Simulation summary

Task: estimate the DFT-PBEsol result for carbon atoms inserted at random interstitial positions in CoSi₂ [Fm-3m, No. 225] (5.8 per 100 lattice sites, initial site selected by a machine-learning potential) (remark: the interstitials may not be on their most stable site; many defects may have changed form on relaxing; not fully relaxed).
Answer: shortest Co–Co distance 2.54 Å, minimum interatomic distance r_min for Co-Si pairs 2.08 Å and shortest Si–Si distance 2.33 Å